DFT results

With r2SCAN+D3(BJ), we obtain for tetragonal NbSr2O4 [I4/mmm] a density of states within about 0.2 eV of the Fermi level of 0.411 states/eV per atom.
Calculations on tetragonal CoLaGe3 [I4mm] with mBEEF yield a density of states within about 0.2 eV of the Fermi level of 0.352 states/eV per atom.